First-principles data

At the hybrid DFT (HSE06) level, tetragonal RbAl₇O₂N₆ [#119] shows a calculated smallest direct band-gap energy Eg,dir of 4.83 eV. At the DFT (r2SCAN) level, monoclinic Na₈Mg₉Al₆SiP₁₆ [#8] shows a rigidity modulus of 29 GPa and an E of 71 GPa. At the DFT (r2SCAN) level, cubic In₃Ga₅O₁₂ [#230] shows a formation enthalpy of -1.96 eV per atom. At the hybrid DFT (HSE06) level, La4Ir2O9 [P321] shows a magnetic moment per atom of 0.00 Bohr magnetons per atom.